Computed values

DFT-LDA gives Mg2CdZnSe4 (Cm) (remark: doubtful: it includes the strain energy of another functional's geometry) a ΔE_f of -0.90 eV per atom.